formula & symmetry & functional & remark & result \\
\hline
LaAg₂F₈ & I422, #97 & DFT (r2SCAN) & - & magnetic moment per atom 0.09 Bohr magnetons per atom \\
Rb₃PbCl₅ & Pnma, #62 & r2SCAN+rVV10 shifted to the HSE06 gap & - & absorption threshold for vertical transitions at α = 1 μm⁻¹ 5.46 eV; calculated optical absorption onset relative to Eg 0.05 eV; absorption threshold for vertical transitions at α = 10 μm⁻¹ 5.58 eV; α at 589 nm (direct transitions only) 0.00 per μm; ideal PCE at 0.5 μm absorber thickness (direct transitions only) 0.0 % \\
NpGa₂ & P6/mmm, #191 & DFT (r2SCAN) & - & density 9.59 g/cc \\
CaLaPd₂Cu₂ & P3̄m1, #164 & DFT (r2SCAN) & metallic, and in good metals electrons carry most of the heat & Pugh's ductility index (B/G) 3.01; longitudinal sound velocity vL 3.86 km/s; transverse sound velocity 1.85 km/s; Debye-averaged speed of sound 2.08 km/s; θD 225 K; minimum lattice thermal conductivity 0.56 W/(m K) \\
Cs₂LiTlBr₅ & Cmc2₁, #36 & r2SCAN+rVV10 & - & average volume of cesium atoms by Bader partitioning 38.1 Å³; average volume of lithium atoms by Bader partitioning 4.9 Å³; average volume of thallium atoms by Bader partitioning 26.5 Å³; average volume of bromine atoms by Bader partitioning 43.2 Å³ \\
HfCoRhAl & F4̄3m, #216 & DFT (r2SCAN) & - & interband imaginary permittivity ε″ at 0.5 eV 34; interband imaginary permittivity ε″ at 0.75 eV 21; interband imaginary permittivity ε″ at 1 eV 18; interband imaginary permittivity ε″ at 1.25 eV 13; interband imaginary permittivity ε″ at 1.5 eV 13; interband imaginary permittivity ε″ at 2 eV 15 \\
InSb3S6 & P21/m & r2SCAN+rVV10 & - & number of electrons in occupied 5s states per In atom 1.0; VBM-referenced center of mass of the occupied In 5s partial DOS -6.24 eV; number of electrons in occupied 5p states per In atom 1.5; number of electrons in occupied 5s states per Sb atom 1.9; VBM-referenced center of mass of the occupied Sb 5s partial DOS -8.21 eV; number of electrons in occupied 5p states per Sb atom 2.4 \\
La₆RuI₁₀ & P1̄, #2 & r2SCAN+rVV10 & - & E_form -1.52 eV/atom \\
TlCaSeCl & R3m, #160 & hybrid DFT (HSE06) & - & calculated smallest direct gap 3.44 eV; calculated band-gap energy (incl. SOC) 2.94 eV; calculated smallest direct gap including spin–orbit coupling (SOC) 3.28 eV \\
WRhIr2 & Ama2 & DFT (r2SCAN) & - & orbital-resolved DOS at EF for W 5d (eV⁻¹ per W atom) 0.49; orbital-resolved DOS at EF for Rh 4d (eV⁻¹ per Rh atom) 0.67; orbital-resolved DOS at EF for Ir 5d (eV⁻¹ per Ir atom) 0.51 \\
NaSr₂AcTe₄ & P2/m, #10 & r2SCAN+rVV10 & - & V/N 36.7 Å³/atom \\
C₁₂H₁₀N₂S₂ & P2₁, #4 & r2SCAN+rVV10 & - & number of electrons in occupied 3p states per S atom 3.7; VBM-referenced center of mass of the occupied S 3p partial DOS -3.33 eV \\